{"formula": "TaLaSr₂O₆", "sg": "P1", "xc": "r2SCAN", "compression modulus [GPa]": 132}
{"formula": "ordered ZnSe₀.₅S₀.₅", "sg": "Pna2₁", "xc": "r²SCAN+rVV10", "compression modulus [GPa]": 74}
{"formula": "Mn₃Na₂SiO₆", "sg": "P31m", "xc": "r²SCAN+U", "compression modulus [GPa]": 92}
{"formula": "SnCo₈", "sg": "I4/mmm", "xc": "r2SCAN", "compression modulus [GPa]": 181}
{"formula": "FeCrTi2Si2O10", "sg": "C2", "xc": "r²SCAN+U", "compression modulus [GPa]": 181}
{"formula": "SmNaS₂", "sg": "R3̄m", "xc": "r2SCAN", "compression modulus [GPa]": 47}
{"formula": "MgMn2B4", "sg": "Immm", "xc": "r2SCAN", "compression modulus [GPa]": 170}
{"formula": "TcMnO₃", "sg": "C2/c", "xc": "r²SCAN+U", "compression modulus [GPa]": 163}
{"formula": "V6CoP", "sg": "Pm-3", "xc": "r2SCAN", "compression modulus [GPa]": 211}
{"formula": "Co2TiIn", "sg": "P63/mmc", "xc": "r2SCAN", "compression modulus [GPa]": 142}
{"formula": "MnPO4", "sg": "C2/c", "xc": "r²SCAN+U", "compression modulus [GPa]": 90}
{"formula": "V₃GeH", "sg": "P4₂/mmc", "xc": "r2SCAN", "compression modulus [GPa]": 196}
{"formula": "BaTmCuFeO5", "sg": "P4mm", "xc": "r²SCAN+U", "compression modulus [GPa]": 121}
{"formula": "Y2ZrCo2", "sg": "P4/mbm", "xc": "PBEsol", "compression modulus [GPa]": 98}
{"formula": "Be₂VP₂O₈", "sg": "P2₁/c", "xc": "r²SCAN+U", "compression modulus [GPa]": 107}
{"formula": "FeO(OH)·H₂O", "sg": "Cmc2₁", "xc": "r²SCAN+U+rVV10", "compression modulus [GPa]": 92}